{"compound": "orthorhombic MgNi2Pd2Pt4", "space_group": "Imm2, orthorhombic", "method": "DFT-r2SCAN", "remark": "doubtful", "bulk modulus K [GPa]": 189}
{"compound": "FrLiMgTe2", "space_group": "I-4m2", "system": "neutral Mg vacancy, 25-atom cell, from the pure elements", "method": "DFT-PBEsol", "defect formation enthalpy ΔHf [eV]": 3.92}
{"compound": "monoclinic Nb2O8ScY", "space_group": "P2, monoclinic", "method": "MACE-MPA-0 (machine-learned potential)", "bulk modulus K [GPa]": 122}
{"compound": "Sr3PbTe4", "space_group": "P4/mmm", "system": "(110) surface, 6.6 Å film", "method": "vdW-DF2", "valence band maximum below the vacuum level [eV]": 4.96}
{"compound": "rhombohedral Cl6Cu2Mo", "space_group": "R-3, rhombohedral", "system": "freestanding sheet, 1-layer slab", "method": "HSE06+D3(BJ)", "remark": "doubtful: it includes the strain energy of another functional's geometry", "ΔHf [eV per atom]": -0.74}
{"compound": "(0 1 0)-oriented orthorhombic Br3InMg surface", "space_group": "Pnma, orthorhombic", "system": "5.9-Å-thick slab", "method": "AM05", "valence band maximum below the vacuum level [eV]": 6.02}
{"compound": "monoclinic Br4HgTl2", "space_group": "C2/m, monoclinic", "method": "SCAN", "calculated band gap Eg [eV]": 2.22}
{"compound": "triclinic In4P3Sb", "space_group": "P1, triclinic", "system": "neutral In vacancy (site 1 of 4), 32 atoms per supercell", "method": "B1WC", "remark": "doubtful: a hybrid seldom loses a moment, so this one has probably kept a false state from its start", "calculated largest energy gap near the Fermi level [eV]": 0.213, "calculated HOMO-LUMO gap [eV]": 0.000, "cell spin magnetic moment [μB]": 0.000, "largest local spin magnetic moment μ_spin [μB]": 0.000}
{"compound": "monoclinic Mn2S6Ta", "space_group": "C2/m, monoclinic", "system": "freestanding sheet, 2 ML", "method": "r²SCAN+rVV10", "energy of cleavage [J/m^2]": 0.34}
{"compound": "orthorhombic AsCdPSn", "space_group": "I2_12_12_1, orthorhombic", "method": "DFT-r2SCAN", "ΘD (elastic) [K]": 259.6}
{"compound": "Cs3Rb2I5", "space_group": "C2/m", "system": "(100) surface, 22.9 Å film", "method": "DFT-HSE06", "average nearest-neighbor distance ⟨dNN⟩ [Å]": 3.702, "z_max − z_min of the slab's atomic positions [Å]": 21.58, "minimum atomic pair distance r_min [Å]": 3.492}
{"compound": "(0 0 1)-oriented monoclinic BiO4Sc surface", "space_group": "P2/c, monoclinic", "system": "10.6-Å-thick slab", "method": "HISS", "valence band maximum below the vacuum level [eV]": 8.68}
{"compound": "Ti3Ni3PtBi4", "space_group": "Cm", "method": "DFT-HSE06", "calculated band gap Eg [eV]": 0.50}
{"compound": "rhombohedral NbS8Zr3", "space_group": "R-3m, rhombohedral", "method": "rVV10", "lowest zone-center optical phonon frequency (negative if imaginary) [1/cm]": 59.85}
{"compound": "orthorhombic GeNb8", "space_group": "Fmmm, orthorhombic", "system": "neutral Nb vacancy (next to 1 Ge and 13 Nb), 36 atoms per supercell", "method": "HSEsol", "DOS near EF (about ±0.4 eV) [states/eV per atom]": 0.770}
{"compound": "rhombohedral Se8VZr3", "space_group": "R-3m, rhombohedral", "system": "freestanding sheet, 2 ML", "method": "rVV10", "net magnetic moment μ [μ_B/atom]": 0.09}
{"compound": "(1 0 0)-oriented tetragonal Hf5N4 surface", "space_group": "I4/m, tetragonal", "system": "3.5-Å-thick slab", "method": "DFT-r2SCAN", "surface energy [J/m^2]": 2.28}
{"compound": "Ti3W3Al2", "space_group": "R32", "system": "(10-10) surface, 10.2 Å film", "method": "DFT-r2SCAN", "WF [eV]": 3.99}
{"compound": "triclinic Cd4Hf3O12Sn", "space_group": "P-1, triclinic", "method": "DFT-r2SCAN", "electron band mass [m_e]": 0.30}
{"compound": "orthorhombic Au5O2Rb7", "space_group": "Immm, orthorhombic", "system": "neutral O vacancy, 28 atoms per supercell", "method": "DFT-PBEsol", "remark": "doubtful: a label or description may not fit the structure that was computed", "mean radial displacement of the defect's first coordination shell (positive outward) [Å]": -0.150, "max. displacement of host atoms [Å]": 0.281}
{"compound": "monoclinic Li2MnScSe4", "space_group": "P2/m, monoclinic", "method": "r²SCAN+rVV10", "DOS near EF (about ±0.4 eV) [states/eV per atom]": 0.224, "spin polarization around the Fermi energy [%]": 92.83, "largest local spin magnetic moment μ_spin [μB]": 4.090}
{"compound": "(1 1 0)-oriented tetragonal AgAu2Zn surface", "space_group": "P4/mmm, tetragonal", "system": "4.2-Å-thick slab", "method": "DFT-HSE06", "remark": "doubtful: it includes the strain energy of another functional's geometry", "surface energy [J/m^2]": 0.83}
{"compound": "(1 1 0)-oriented tetragonal CuInMgTi surface", "space_group": "P4mm, tetragonal", "system": "4.3-Å-thick slab", "method": "DFT-r2SCAN", "average nearest-neighbor distance ⟨dNN⟩ [Å]": 2.601, "z_max − z_min of the slab's atomic positions [Å]": 2.571, "minimum atomic pair distance r_min [Å]": 2.427}
{"compound": "A15 AuTa3", "system": "substitutional Lu on the Au site, site fraction 1/8", "method": "r²SCAN+SOC", "substitution energy E_sub [eV]": 1.61}
{"compound": "tetragonal YbOBr (ytterbium oxybromide)", "space_group": "P4/nmm, tetragonal", "system": "freestanding sheet, 2 ML", "method": "rVV10", "calculated band gap Eg [eV]": 0.00}
{"compound": "(0 1 0)-oriented monoclinic O7Sc2V2 surface", "space_group": "C2/m, monoclinic", "system": "4.4-Å-thick slab", "method": "HISS", "valence band maximum below the vacuum level [eV]": 5.23}
{"compound": "monoclinic LaRhSi2", "space_group": "P2_1/m, monoclinic", "system": "neutral La vacancy, 32 atoms per supercell", "method": "HSEsol", "DOS near EF (about ±0.4 eV) [states/eV per atom]": 0.332}
{"compound": "wurtzite gallium arsenide", "space_group": "P6_3mc, hexagonal", "system": "substitutional Sb on the Ga site, site fraction 1/18", "method": "DFT (LDA)", "calculated HOMO-LUMO gap [eV]": 0.000}
{"compound": "monoclinic MoTaW4", "space_group": "P2_1/m, monoclinic", "method": "DFT-r2SCAN", "a [Å]": 5.508, "unit-cell edge length b [Å]": 4.499, "c-axis lattice parameter [Å]": 7.818}
{"compound": "tetragonal IrMgZn2", "space_group": "I-4m2, tetragonal", "system": "substitutional Au on the Mg site, site fraction 1/9", "method": "DFT-PBEsol", "DOS near EF (about ±0.4 eV) [states/eV per atom]": 0.376}
{"compound": "tetragonal HgMgTe4Zn2", "space_group": "I-4, tetragonal", "method": "DSH", "calculated largest energy gap near the Fermi level [eV]": 2.062, "calculated HOMO-LUMO gap [eV]": 2.062}
{"compound": "tetragonal Cu4P2Sc", "space_group": "P4_2/mnm, tetragonal", "system": "neutral P vacancy, 28 atoms per supercell, pure elements as reference", "method": "PET-OMat-S (machine-learned potential)", "defect formation enthalpy ΔHf [eV]": 1.96}